Calculations on LuTl3 (space group Pm-3m) with r2SCAN yield an average Bader charge of Lu of 1.52 e and an average Bader charge of Tl of -0.51 e. Calculations on ordered RhSb0.5As0.5 (space group Pmn21) with r2SCAN yield an As quadrupolar coupling magnitude of 67.5 MHz and a frequency of the uppermost As NQR line of 35.6 MHz. With r2SCAN, we obtain for Sc3NiGa2Al3 (space group P-62m) a minimum Ni–Al interatomic distance of 2.54 Å, a minimum Ga–Al interatomic distance of 2.60 Å and a minimum Sc–Ni interatomic distance of 2.72 Å. With r2SCAN, we obtain for GeOSe (space group I212121) a formation enthalpy of -0.94 eV/atom. With r2SCAN, we obtain for ScHf4Ti (space group C2) a DOS(EF) (with SOC) of 0.64 per eV per atom and a cohesion energy calculated with SO coupling of 5.44 eV/atom. Calculations on La5Pd2Au5 (space group C2/m) with r2SCAN yield an elastic tensor component C46 of -5.3 GPa. Calculations on Ta2Ru3Ge (space group P4/mmm) with r2SCAN yield a Ta-site Vzz of 10.3 ×10²¹ V/m², a ηQ(Ta) of 0.00, a Ta quadrupolar coupling magnitude of 788 MHz, a frequency of the uppermost Ta NQR line of 169 MHz, a Ge-site Vzz of -3.92 ×10²¹ V/m² and a ηQ(Ge) of 0.01. With r2SCAN+rVV10, we obtain for PdAl2Cl8 (space group P21/c) an elastic tensor component C11 of 13.8 GPa, an elastic tensor component C12 of 12.3 GPa, an elastic tensor component C13 of 8.3 GPa, an elastic tensor component C22 of 20.4 GPa, an elastic tensor component C23 of 6.9 GPa and an elastic tensor component C33 of 13.5 GPa. With HSE06, we obtain for cesium arsenic bromide (Cs3As2Br9) (space group P-3m1) a computed smallest direct band-gap energy Eg,dir of 2.55 eV and a computed E_gap with SO coupling of 2.50 eV. With r2SCAN+rVV10, we obtain for AgMn2InTe4 (space group I-42m) a bulk-to-shear modulus ratio of 3.46, a longitudinal speed of sound of 3.31 km s⁻¹, a transverse sound velocity of 1.51 km s⁻¹, a Debye velocity of 1.70 km s⁻¹, a Debye temperature (ΘD) of 160 K and a theoretical minimum κL of 0.35 W/m·K. With r2SCAN, we obtain for YPt3As (space group I4mm) an Y-site Vzz of 3.78 ×10²¹ V/m², a ηQ(Y) of 0.00, an As-site Vzz of -4.91 ×10²¹ V/m², a ηQ(As) of 0.00, an As quadrupolar coupling magnitude of 37.0 MHz and a frequency of the uppermost As NQR line of 18.5 MHz. Calculations on Y3Pd20P6 (space group Fm-3m) with r2SCAN yield a ⟨V_Bader⟩(Y) of 14.2 Å^3, a ⟨V_Bader⟩(Pd) of 16.8 Å^3 and a ⟨V_Bader⟩(P) of 12.4 Å^3. Calculations on La4Sb2AsN2 (space group C2/m) with r2SCAN+rVV10 yield a shear modulus of elasticity of 23.2 GPa, a Young's modulus E of 58.7 GPa, a Poisson ratio (ν) of 0.26, a D_calc of 5.53 g/cc, a modulus of hydrostatic compression of 38.9 GPa and a Ranganathan–Ostoja-Starzewski anisotropy index of 1.1. With r2SCAN, we obtain for La2IrCu (space group P4/mmm) a λ_dip (reflectance) of 700 nm and a dip reflectance of 45 %. With r2SCAN, we obtain for CuMgAuO4 (space group Imma) (remark: elastically unstable) a D_calc of 6.21 g/cc. Calculations on ordered CaSe0.25S0.75 (space group P4/mmm) with r2SCAN yield an elastic tensor component C11 of 111 GPa, an elastic tensor component C12 of 42.1 GPa, an elastic tensor component C13 of 22.7 GPa, an elastic tensor component C33 of 131 GPa, an elastic tensor component C44 of 34.3 GPa and an elastic tensor component C66 of 53.9 GPa. Calculations on Ti4CuInC2 (space group P-6m2) with r2SCAN yield a Fermi-level density of states of 0.50 per eV per atom. Calculations on PS2F (space group Pnna) with r2SCAN+rVV10 yield a splitting of the top two valence bands of 0.06 eV. Calculations on Mn(H2PO4)2·4H2O (space group P-1) with r2SCAN+U+rVV10 yield a band-gap shift per unit pressure of 1.9 meV/GPa, a computed volumetric deformation potential of the energy gap of -0.06 eV, a computed direct band gap deformation potential ∂Eg,dir/∂ln V of 0.04 eV, a logarithmic derivative of the magnetic moment with respect to volume of 0.00 and a modulus of hydrostatic compression of 32.8 GPa. With r2SCAN, we obtain for CaZnPb (space group P63/mmc) a lightness (L*) of 83, a colour parameter a* of -3, a color parameter b* of 13 and a colour coordinate C* (CIELAB) of 13. Calculations on Cu3VO6 (space group Cmc21) with r2SCAN yield an elastic tensor component C44 of 19.7 GPa, an elastic tensor component C55 of 36.7 GPa and an elastic tensor component C66 of 21.8 GPa. Calculations on Sr2Au6ZnSi (space group R-3m) with r2SCAN yield an imaginary dielectric function ε2 (interband only) at 0.5 eV of 57, an imaginary dielectric function ε2 (interband only) at 0.75 eV of 33, an imaginary dielectric function ε2 (interband only) at 1 eV of 30, an imaginary dielectric function ε2 (interband only) at 1.25 eV of 26, an imaginary dielectric function ε2 (interband only) at 1.5 eV of 17 and an imaginary dielectric function ε2 (interband only) at 2 eV of 14. With r2SCAN, we obtain for Sc2AgIn5 (space group Pbam) a worst-axis resistivity scaling figure of merit ρ0 × λ of 21.0 ×10⁻¹⁶ Ω m². With r2SCAN, we obtain for Ti2PtCu (space group I4/mmm) a volume-specific absorption cross-section σ_abs/V of a small sphere in H₂O (400–700 nm) of 18 μm²/μm³ and a volume-specific absorption cross-section σ_abs/V of a small sphere in H₂O (700–1350 nm) of 5.2 μm²/μm³.